{"compound": "C_O point defect close to the interface of amorphous Al2O3 on amorphous InGa3Zn2O8", "system": "distance from interface 1 into the amorphous InGa3Zn2O8: 1.8 Å", "method": "DFT (r2SCAN)", "remark": "one site in one model; shallow levels aren't counted; includes a wider rearrangement of the stack; its depth differs with its charge", "lowest-formation-energy charge state across the whole amorphous InGa3Zn2O8 band gap [e]": 6}
{"compound": "Hf on Ga's site near the interface of amorphous HfO2 on amorphous InGa3Zn2O8", "system": "1.3 Å into the amorphous InGa3Zn2O8 from interface 1, at a site bonded to 5 O", "method": "TASK", "remark": "one site in one model; shallow levels aren't counted; includes a wider rearrangement of the stack", "lowest-formation-energy charge state across the whole amorphous InGa3Zn2O8 band gap [e]": 1}